Crystal & Case & Theory & Lowest Hirshfeld spin population among the CH groups & Hirshfeld spin pop. per CH group (max) \\
\hline
gaseous toluene⁺ & doublet, cation of: toluene & ωB97X-D3(BJ) & 0.02 & 0.35 \\